Computed values

zinc-blende GaSb (F-43m, cubic) by strained cells' levels (r2SCAN, without spin-orbit coupling) => valence-band deformation potential 2.3 eV
tetragonal KTbTe4 (P4/nbm, tetragonal) by DFT-PBEsol (remark: 4f moments left out) => magnetization M 0.00 μB/atom
Hf5O2N5 (C2/m), (31-3) surface by DFT-r2SCAN => electron work function 2.69 eV
MoSb2O6 (P-1) by r2SCAN+rVV10 => integrated infrared intensity per unit volume over the 770–1250 cm⁻¹ region 0.31 km/mol per Å³
Ce2OS2 (P21/c) by Boltzmann equation in r2SCAN (remark: without scattering by spins) => lattice thermal conductivity anisotropy ratio κ_max/κ_min at room temperature (BTE, r2SCAN) 1.34, smallest eigenvalue of the κL tensor at room temperature (r2SCAN-BTE) 2.56 W m-1 K-1, lattice thermal conductivity (κxx + κyy + κzz)/3 at room temperature in r2SCAN 3.1 W m-1 K-1
monoclinic Zr2SeS2 (C2/m, monoclinic) by DFT-r2SCAN => E_form -1.77 eV/atom
monoclinic NbSbO5(001) (C2/c, monoclinic) by DFT-r2SCAN => γ_surf 1.00 J/m2
Ti3GeO8 (C222) by r2SCAN+rVV10 => bulk elastic modulus 203 GPa
orthorhombic BaAg3Al5(010) (Cmcm, orthorhombic) by DFT-r2SCAN => electron work function 3.78 eV
olivine-type Mg2SnSe4 by DFT-r2SCAN => bulk elastic modulus 46 GPa
Tl2Ti2O5 (C2/m) by r2SCAN+rVV10 => cell volume per atom 15.9 Å^3/atom
rhombohedral Fe4Zn(10-17) (R-3m, rhombohedral) by DFT-r2SCAN => γ_surf 2.29 J/m2